Hf6Zr2N (No. 164) by DFT (r2SCAN) -> formation enthalpy -0.48 eV per atom
NaBe4As4 (No. 65) by r²SCAN+rVV10 -> formation enthalpy -0.18 eV per atom
LiSc(TeO3)2 (No. 146) by DFT (r2SCAN) -> formation enthalpy -1.90 eV per atom
NaTlBi2S4 (No. 12) by r²SCAN+rVV10 -> formation enthalpy -0.69 eV per atom
Tm6Zn23 (No. 225) by DFT (r2SCAN) -> formation enthalpy -0.35 eV per atom
CsI4 (No. 14) by r²SCAN+rVV10 -> formation enthalpy -0.77 eV per atom
Sr3GaN3 (No. 176) by r²SCAN+rVV10 -> formation enthalpy -0.86 eV per atom
Rb2LiAlH6 (No. 225) by rev-vdW-DF2 -> formation enthalpy -0.32 eV per atom